Simulation summary

At the DFT-r2SCAN level, a 2D sheet of platinum diselenide (PtSe2) (+1.2% in-plane biaxial strain) shows a calculated Eg^dir of 1.679 eV. At the rVV10 level, InGa3S4 (P3m1, trigonal) shows a directional harmonic mean hole mass ⟨1/mh*⟩⁻¹ of 0.282 m0, a G_VRH of 19.57 GPa, a Young's modulus (Voigt–Reuss–Hill average) of 49.26 GPa, an elastic modulus C11 of 94.40 GPa and an elastic modulus C12 of 28.18 GPa. At the DFT-r2SCAN level, CdNiSi2O6 (C2/c, monoclinic) shows a maximum site-projected spin moment of 1.719 Bohr magnetons. At the SevenNet-l3i5 (machine-learned potential) level, AgMg2GaS4 (Pmn2_1, orthorhombic) shows a V/N of 23 Å^3/atom. According to PET-OMAD-S (machine-learned potential), Zr3GeSi2N8 (Pm, monoclinic) has a G_VRH of 35.11 GPa, a Young's modulus (Voigt–Reuss–Hill average) of 94.66 GPa, a Poisson's ratio (Hill) of 0.348, a longitudinal sound speed in the polycrystalline material of 5.773 km s⁻¹, a transverse elastic wave velocity in the polycrystal of 2.786 km s⁻¹ and a Debye temperature ΘD from the average sound velocity of 391.6 K. At the PET-OMAD-S+D3(BJ) (machine-learned potential) level, wurtzite magnesium telluride (remark: without LO-TO splitting) shows a highest Γ-point phonon frequency of 271 cm⁻¹. At the WC level, FeCoNi (Imm2, orthorhombic) shows a density of states within about 0.2 eV of the Fermi energy of 1.134 states/eV per atom, an average band velocity magnitude at EF of 2.444 10⁵ m/s, a spin polarization around the Fermi energy of -64.90 % and a maximum site-projected spin moment of 2.523 Bohr magnetons. At the DFT-PBE level, WMoO6 (P4mm, tetragonal) (remark: doubtful: the gap is so narrow that the bands may be inverted) shows an average electron effective mass of 0.23 m0. According to SevenNet-l3i5 (machine-learned potential), a 2D sheet of niobium disulfide (NbS2) (cell parameters taken from NbSe2) has a minimum optical phonon frequency ω_min at the Γ point (imaginary modes negative) of 211.8 cm⁻¹. At the LAK level, In6ClBr5 (C2/m) (remark: doubtful: it includes the strain energy of another functional's geometry) shows an enthalpy of formation of -1.0 eV per atom. At the DFT-PBE level, Mg4PTe2Br (Pmm2, orthorhombic) shows a directional harmonic mean hole mass ⟨1/mh*⟩⁻¹ of 0.700 m0. At the rVV10 level, PbSnO2 (P4mm, tetragonal) shows an a of 3.966 Å, a cell length c of 4.977 Å, a ρ of 7.593 g/cm^3 and an average nearest-neighbor distance of 2.281 Å.